Within HISS+SOC, W₃Ta₅N₈ (space group C2/m) is found to have a density of states within about 0.4 eV of the Fermi energy of 0.280 states/eV per atom and an enthalpy of mixing ΔH_mix from the P63mc end members WN and TaN of -10.65 meV atom⁻¹.

FeCo2Ni5 (space group P2/m) was studied in optB88-vdW, where its density of states within about 0.4 eV of the Fermi energy equals 1.206 states/eV per atom, its spin polarization P close to the Fermi level equals -58.96 % and its maximum atom-resolved spin moment equals 2.604 μ_B.

PtAg₃Yb₄Sb₄ (space group P-43m) was studied in GGA-PBEsol (remark: doubtful), where its density of states within about 0.4 eV of the Fermi energy equals 5.530 states/eV per atom.

Within GGA-PBEsol, SnInCo₂Fe₈ (space group I4/mmm) is found to have a density of states within about 0.4 eV of the Fermi energy of 0.974 states/eV per atom, a spin polarization P close to the Fermi level of -21.65 %, a shear modulus (VRH average) of 75.56 GPa, an E_Hill of 196.7 GPa, an elastic stiffness c11 of 285.6 GPa and an elastic stiffness c12 of 62.50 GPa.

Within LDA, Mn2Ru4Al3In3 (space group I4/mmm) is found to have a density of states within about 0.4 eV of the Fermi energy of 0.660 states/eV per atom, a spin polarization P close to the Fermi level of -30.16 % and a maximum atom-resolved spin moment of 2.907 μ_B.

Within LDA, PtAl (space group P4/mmm) is found to have a density of states within about 0.4 eV of the Fermi energy of 0.343 states/eV per atom.

In₂AgNi₃Au₂ (space group C222) was studied in GGA-PBEsol, where its density of states within about 0.4 eV of the Fermi energy equals 0.666 states/eV per atom, its shear modulus (VRH average) equals 29.20 GPa, its E_Hill equals 82.38 GPa, its largest normal-mode wavenumber at the simulation cell's Brillouin-zone center equals 206.2 1/cm, its enthalpy of mixing ΔH_mix from the I-4m2 end members AuAg₂In and AuNi₂In equals 45.99 meV atom⁻¹ and its ν_VRH equals 0.410.

Within r2SCAN+D3(BJ)-ATM, AgPdSc₂ (space group Immm) is found to have a density of states within about 0.4 eV of the Fermi energy of 0.726 states/eV per atom.

Within HSE, ordered Hf₀.₅Ti₀.₅Sn₂ (space group I422) is found to have a density of states within about 0.4 eV of the Fermi energy of 0.401 states/eV per atom and a largest normal-mode wavenumber at the simulation cell's Brillouin-zone center of 247.7 1/cm.

NbPt4 (space group I4/m) was studied in MS0, where its density of states within about 0.4 eV of the Fermi energy equals 0.979 states/eV per atom.

ZnWNbTa (space group I4/mmm) was studied in WC, where its density of states within about 0.4 eV of the Fermi energy equals 0.524 states/eV per atom.

ordered Si₀.₅Ge₀.₅ (space group I2₁3) (on the lattice of SiSn) was studied in TM, where its density of states within about 0.4 eV of the Fermi energy equals 0.163 states/eV per atom.

Within AM05, Al₄Ru₂Ti₃Sc₃ (space group I4/mmm) is found to have a density of states within about 0.4 eV of the Fermi energy of 0.816 states/eV per atom.

copper(II) sulfide (space group P6₃mc) (+2.4% biaxial strain in the (0001) plane, other dimensions held) was studied in r2SCAN+D3(BJ)-ATM, where its density of states within about 0.4 eV of the Fermi energy equals 0.815 states/eV per atom, its strain energy per atom equals 12.16 meV atom⁻¹ and its ⟨σ∥⟩ (tension positive) equals 4.465 GPa.

Al₂Pd (space group Fm-3m) was studied in vdW-DF-cx, where its density of states within about 0.4 eV of the Fermi energy equals 0.399 states/eV per atom.

Within HSE, ordered Sc₂In₀.₅Ga₀.₅ (space group Amm2) is found to have a density of states within about 0.4 eV of the Fermi energy of 0.912 states/eV per atom.

Within HSE12+SOC, LaYRh2 (space group Pm) is found to have a density of states within about 0.4 eV of the Fermi energy of 0.288 states/eV per atom and an enthalpy of mixing ΔH_mix from the Cmcm end members LaRh and YRh of 8.846 meV atom⁻¹.

CuPtTe₄ (space group P2/m) was studied in LDA, where its density of states within about 0.4 eV of the Fermi energy equals 0.495 states/eV per atom.

Within PBEsol+SOC, Mn2AlPd9 (space group P-3m1) is found to have a density of states within about 0.4 eV of the Fermi energy of 0.858 states/eV per atom, a maximum atom-resolved spin moment of 3.803 μ_B and a largest absolute orbital contribution to an atom's magnetic moment of 0.010 μ_B.

Sr2Ag3AuAl6 (space group P-6m2) was studied in r²SCAN, where its density of states within about 0.4 eV of the Fermi energy equals 0.274 states/eV per atom, its largest normal-mode wavenumber at the simulation cell's Brillouin-zone center equals 362.1 1/cm and its enthalpy of mixing ΔH_mix from the P6/mmm end members SrAg₂Al₃ and SrAu₂Al₃ equals -1.18 meV atom⁻¹.

Nb₂ZrN₃ (space group P4/nmm) was studied in HISS, where its density of states within about 0.4 eV of the Fermi energy equals 0.302 states/eV per atom.

Within WC, Au₂V₃Zr₃ (space group R32) is found to have a density of states within about 0.4 eV of the Fermi energy of 1.055 states/eV per atom.

Within GGA-PBEsol, PbRh₂Y₂Si (space group Imma) is found to have a density of states within about 0.4 eV of the Fermi energy of 0.704 states/eV per atom, a shear modulus (VRH average) of 43.46 GPa, an E_Hill of 112.8 GPa, a largest normal-mode wavenumber at the simulation cell's Brillouin-zone center of 313.7 1/cm, an enthalpy of mixing ΔH_mix from the P4/nmm end members YRhSi and YRhPb of 58.99 meV atom⁻¹ and a ν_VRH of 0.298.

Within GGA-PBEsol, Au₃SF₂ (space group Immm) is found to have a density of states within about 0.4 eV of the Fermi energy of 0.221 states/eV per atom and a largest normal-mode wavenumber at the simulation cell's Brillouin-zone center of 365.6 1/cm.